Simulation summary

According to rev-vdW-DF2, the O-transfer step from adsorbed MoO2Br2 to the Mo(321) surface, MoO2Br2* → MoOBr2* + O* (remark: this method missed its lab check; it probably has a faster way to split; further bonds break past the saddle) has an intrinsic activation energy of the surface step, from the adsorbed reactant of 0.21 eV and an apparent activation energy relative to the gas-phase reactant of -6.25 eV.
According to RPBE//rev-vdW-DF2, the reaction SiHOC(CF3)(CHC(CF3)(O))* → SiOC(CF3)(CHC(CF3)(O))* + H* on Ru(0001) has an intrinsic activation energy of the surface step, from the adsorbed reactant of 0.12 eV.